Ta3N5 in Cmcm, Gd on Ta's site, on the 4c site with 6 N neighbours at a mean 2.08 Å, with the pure elements as reservoirs by rev-vdW-DF2 with HSE06 band edges (remark: a lower state may be missing; the guest's 4f shell is frozen; not checked against measurements) -> formation energy with the Fermi level at midgap 1.40 eV, defect charge state q (E_F at midgap) -2 e
a-In-Ga-O (cation ratio In:Ga = 2:1), Ga atom (bonded to 4 O at 1.84 to 1.89 Å), defect-free, quenched sample 3 by HSE06 on r²SCAN geometries (remark: such values missed their lab check; a learned potential made the glass) -> ⁷¹Ga QCC (C_Q) -10.5 MHz
shorted capacitor of wurtzite AlN (0001) on Pt(111) and under Ti-ended TiN(111), 8 cation planes thick, fcc Pt and rock-salt TiN strained to fit the film, abrupt single-domain model, polarized away from the top interface, planes counted from the interface that the polarization points away from by r²SCAN+rVV10 (remark: not checked against measurements) -> Bader charge averaged over the cations in cation plane 7 2.40 e, Bader charge averaged over the cations in cation plane 8 2.35 e
w-Al0.67Sc0.33N(0001) capacitor (Pt(111) electrodes, shorted, V = 0), 8 cation planes thick, ordered alloy with zigzag chains of the rarer cation, fcc Pt strained to fit the film, abrupt single-domain model, with 1 N removed and 1 O added for each outermost cation at its top interface, polarized away from the top interface by RPBE on r²SCAN+rVV10 geometries (remark: not checked against measurements; includes any change in the interface's reconstruction) -> energy change from the stoichiometric interface, relative to N2 and O2 at 0 K, uncorrected -3.22 eV per N replaced
amorphous oxide with a metal composition of In:Ga:Zn = 3:2:1, O atom (neighbours Ga at 1.85 Å (which has 4 O), Zn at 1.95 Å (4 O), In at 2.23 Å (5 O); 2.53 Å from the defect) at interstitial H (charge -1; as H on metal; nearest metals In at 1.8 Å, Zn at 2.1 Å, Ga at 2.7 Å, Zn at 3.1 Å and Ga at 3.5 Å) by LAK on r²SCAN geometries (remark: such values missed their lab check; a learned potential made the glass; usually not the lowest form at this charge) -> ¹⁷O quadrupole coupling constant (C_Q) 5.28 MHz, quadrupolar asymmetry 0.55
(2×2)-O_fcc/Ir(111) at θ_O = 0.25, C atom (in C7H9; bonded to H and 2 C; C-C 1.39 to 1.44 Å) of the adsorbed product of the step Ru(EtCp)2 → Ru(EtCp)* + EtCp*, coverage 0.98 per nm² by r²SCAN on r²SCAN+rVV10 geometries (remark: the product may have lower forms) -> ground-state Bader charge of C -0.18 e, Q_Bader of C (final state, incl. core-hole charge) -1.24 e, Bader electron gain ΔN of the adsorbate in response to core ionization (overestimates the transferred charge) 0.93
α-quartz SiO2(10-10) with 7.6 vicinal silanols per nm², etch step (*O)3Si(OH) + HF(g) + HF(g) → (*O)2SiF(OH) + *OH + HF(g) (HF breaking the Si-O back bond, with a second HF as the proton's relay), 1.31 nm² cell by HSE06-D3(BJ)//r²SCAN+rVV10 (remark: not checked against measurements) -> pre-reaction coadsorption energy of the two molecules (negative values indicate binding) -1.11 eV, ΔE_rxn with reactants and products at infinite separation 1.55 eV, net energy change from separated reactants to separated products at the best site located -0.31 eV, energy of the adsorbed products relative to the separated reactants 0.84 eV
interstitial Ag in amorphous Si3N4, mean over cells' lowest sites by HSE06 on r²SCAN geometries (remark: not checked against measurements; a learned potential made the glass; the guest binds to a flaw of the glass in some cells; charge or spin leaves the guest in some cells) -> (2+/+) level relative to the valence band maximum 0.04 eV
intermediate in the aqueous cleavage of the Si-C bond of Si(OH)F2-CH3 (a cluster model of a low-k organosilicate) by HF with H3O⁺, 3 further explicit waters, etchant at 1 mol/L, its parts already together, associative path; at this point: adduct by B3LYP-D4/C-PCM -> Si–C distance to the leaving group 1.857 Å
Ru2Al3 in #139, migration of the bromine interstitial, in the fastest direction, within the (001) plane by RPBE + harmonic transition-state theory on rescaled r²SCAN geometries and vibrations (remark: not checked against measurements; the small cell strains the interstitial, raising its energy; the small cell strains the saddle, raising its energy; most of the impurity would be trapped at vacancies, so a measured diffusivity would be lower; reaching this path from the most stable site may cost more) -> common logarithm of the diffusion constant in m² s⁻¹ at 100 °C -32.0, common logarithm of the diffusion constant in m² s⁻¹ at 400 °C -20.4, common logarithm of the diffusion constant in m² s⁻¹ at 800 °C -15.1, diffusion E_a (local Arrhenius slope, 400 °C) 1.92 eV, log₁₀[D₀/(m² s⁻¹)] at 400 °C -6.1
CdF2 (111) surface, ligand transfer F* + TiCl4 → Cl* + TiFCl3, which hands Cl to a top Cd atom (originally bonded to 7 F), 1.50 nm² cell by HSE06-D3(BJ)//r²SCAN+rVV10 (remark: r2SCAN+rVV10 missed its lab check on barriers; a higher saddle may lie on the way; a more strongly bound state lies off this path) -> effective barrier including desorption, defined as the largest rise from any state to a later state 1.21 eV
amorphous In-Ga oxide (In:Ga = 1:2), O atom (bonded to 2 In and 1 Ga; 2.88 Å from the defect) at an O vacancy holding one H (charge +1; as H on metal; the missing O was bonded to 1 In and 2 Ga; nearest metals Ga at 1.9 Å, In at 2.2 Å, Ga at 2.3 Å, Ga at 3.1 Å and Ga at 3.7 Å) by LAK on r²SCAN geometries (remark: such values missed their lab check; a learned potential made the glass) -> ¹⁷O quadrupole coupling constant (C_Q) 5.64 MHz
the reaction Al(CH3)2(Cp)* → Al(CH3)(Cp)* + CH3* on Al-terminated Ni2Al3(10-11) by harmonic transition-state theory on optB88-vdW//rev-vdW-DF2 (remark: the same calculation in rev-vdW-DF2 missed its lab check on barriers; an adsorbate's ring lies on the surface, and has nearly left its metal) -> log₁₀ of the forward rate constant k_f (s⁻¹) at 200 °C 8.4, log₁₀ of the forward rate constant k_f (s⁻¹) at 300 °C 9.6, log₁₀ of the forward rate constant k_f (s⁻¹) at 400 °C 10.4
clean (001)-oriented C54 TiSi2 surface, surface Si atom (bonded to 2 Si and 4 Ti, and to P of the adsorbate; 0.1 Å below the adsorbate-free surface's top heavy atom; one of 2 alike) beside reacted PCl3 (split into P (on Si and Ti) and 3 × Cl (on Ti)), coverage 0.64 per nm² by PBEsol ΔSCF on r²SCAN+rVV10 geometries (remark: its lab check passed, but had no case like this; the thin slab distorts; the surface is metastable, as it has a lower form; other products may be lower) -> E_B(Si 2p3/2) (E_F = 0, calibrated to one experimental line) 99.51 eV, Si 2p3/2 binding energy shift relative to the substrate peak 0.35 eV
extra F atom at an interstitial site near the amorphous Al2O3/amorphous InGaZn4O7 interface, 0.3 Å into the amorphous Al2O3 from interface 1, bonded to 2 Al at charge +3, bonded to 1 Al + 1 Zn at charge -1, Fermi level at the VBM of amorphous InGaZn4O7, against F2 molecules by hybrid DFT (HSE06) (remark: one site in one model; includes a wider rearrangement of the stack; the defect moves or rebonds away from this site; not converged with the cell's size; its depth differs with its charge; not checked against measurements) -> formation energy of the +3 charge state -3.12 eV
titanium (Ti) in #194, unsupported (10-11) film with a thickness of 0.67 nm, made, 6 atomic layers, both faces Ti-terminated and cut 0.37 Å above the next layer, 300 K, current along [1-210] by DFT (r2SCAN) (remark: not checked against measurements; magnetic here, unlike the bulk, perhaps spuriously; functionals differ widely on its moments; very sensitive to the Fermi level) -> G_ball/W 4.87 G₀/nm, Sharvin conductance per unit area 0.564 ×10¹⁵ S/m², area-normalized ballistic conductance relative to bulk 0.922, σ/σ_bulk in the constant relaxation time approximation with τ = τ_bulk 0.745, proportion of the ballistic conductance G_bal in the spin channel with the higher transmission 50 %